Task: estimate the MACE-MPA-0 (machine-learned potential) result for orthorhombic PtPbO₃ (space group Cmcm, No. 63).
Answer: volume 13.9 A^3/atom

Task: estimate the DFT-PBEsol result for monoclinic CoGdC₂ (space group Cc, No. 9).
Answer: DOS near E_F (about ±0.2 eV) 0.305 states/eV per atom, electron spin polarization in an energy window around E_F 8.95 % and max. atomic spin moment m_s 6.766 μB